First-principles data

| compound | space group | method | volume [Å³/atom] |
|---|---|---|---|
| orthorhombic Zr$_4$O$_5$N$_2$ | Aea2 | r²SCAN | 12.1 |
| orthorhombic NbMoO$_4$ | P2$_1$2$_1$2$_1$ | r2SCAN+U | 12.5 |
| hexagonal K$_3$LiTe | P$\bar{6}$m2 | r²SCAN | 50.4 |
| MgBe4Se5 | Cmc21 | r2SCAN+rVV10 | 18.6 |
| monoclinic Ti$_2$O$_2$Te | C2 | r2SCAN+U | 14.8 |
| monoclinic V$_4$Mo$_2$C$_5$ | C2/m | GGA-PBEsol | 10.0 |
| Ta9W | Cmme | r²SCAN | 17.8 |
| orthorhombic Ge$_{17}$Se$_3$ | Pmma | HSE | 25.6 |
| rhombohedral LaBiO$_3$ | R$\bar{3}$ | HSE | 17.6 |
| hexagonal Hf$_5$Ge$_3$N | P6$_3$/mcm | r²SCAN | 16.7 |
| tetragonal MgAs$_2$P$_2$ | P4$_1$2$_1$2 | r2SCAN+rVV10 | 21.3 |
| tetragonal La$_2$Po$_5$O$_{13}$ | I$\bar{4}$m2 | HSE | 14.6 |
| hexagonal InGa$_3$N$_4$ | P6$_3$mc | r²SCAN | 12.4 |
| PdRe2O8 | C2221 | vdW-DF3-opt2 | 15.3 |
| monoclinic Ni$_{17}$O$_{24}$ | P2/m | r2SCAN+U | 10.0 |
| Cu2GaAlSe4 | I-4 | r²SCAN | 21.7 |
| Rb4Ge2Sb2OS7Br2 | P1 | vdW-DF-cx | 28.7 |
| CaLaSiI3 | P3m1 | r²SCAN | 36.6 |
| tetragonal Fe$_2$GeS$_4$ (iron germanium sulfide) | I$\bar{4}$2m | r²SCAN | 20.8 |
| cubic NiRuAl$_2$ | Fm$\bar{3}$m | r²SCAN | 12.5 |
| orthorhombic Li$_2$ZnGeO$_4$ (lithium zinc germanate) | Pmn2$_1$ | GGA-PBEsol | 10.7 |
| cubic Cs$_2$Pt (cesium platinide) | Pn$\bar{3}$m | r2SCAN+rVV10 | 62.0 |
| orthorhombic BeCo$_2$O$_4$ | Pnma | r2SCAN+U+rVV10 | 8.1 |
| monoclinic Li$_3$Mn$_3$Sb$_2$ | Cm | r²SCAN | 17.0 |
| tetragonal GeSiS$_4$ | I$\bar{4}$ | r²SCAN | 23.3 |
| orthorhombic Ti$_3$ON | Imm2 | r²SCAN | 11.2 |
| wurtzite GeSi | P63mc | r²SCAN | 21.3 |
| monoclinic Mn(BF$_4$)F | C2/c | r2SCAN+U | 14.0 |
| tetragonal ScHS | I4$_1$md | r²SCAN | 12.5 |
| orthorhombic RaCd$_2$Sb$_2$ | Pnma | HSE06+D3 | 30.8 |
| tetragonal Na$_2$PdH$_4$ | I4/mmm | r²SCAN | 12.8 |
| V2Be3Si | R-3m | r²SCAN | 10.2 |